Computed values

Compound & System & Theory & Remark & Quadrupole coupling C_Q of ¹⁷O [MHz] & Field-gradient asymmetry η \\
\hline
amorphous InGaZnO4 (cooled at 3 K/ps) & O atom (bonded to 1 In, 1 Ga and 1 Zn; to 1 In, 1 Ga and 2 Zn without the defect; 2.25 Å from the defect) at an O vacancy (charge +2; the missing O was bonded to 1 In, 1 Ga and 2 Zn; nearest metals Zn at 2.2 Å, In at 2.5 Å, Ga at 2.7 Å, Zn at 3.0 Å and In at 3.5 Å) & r²SCAN & such values missed their lab check; a learned potential made the glass; includes a lasting rearrangement of the glass & -1.99 & 0.86 \\